Computed values

sodium manganese(III) oxide (P-1, no. 2) by r2SCANh => net magnetization 0.0 Bohr magnetons per atom
SnSSe, sheet by r²SCAN => valence band maximum below the vacuum level 6.5 eV
calcium hafnium nitride Ca4HfN4 (P-1, no. 2), biaxial ε_∥ = +2%, (100) plane by PET-OMat-S (machine-learned potential) => ΔE vs. the undeformed cell 6.531 meV per atom, mean in-plane stress (negative in compression) 3.038 GPa
ordered Ge0.5Sn0.5Se0.5Te0.5 (P4/mmm, no. 123) by PET-MAD-S 1.6 (machine-learned potential) => heat of formation -0.2 eV per atom